{"formula": "Ga3SbS3", "sg": "Cm", "xc": "GGA-PBEsol", "remark": "without LO-TO splitting", "top zone-centre optical mode [cm^-1]": 380}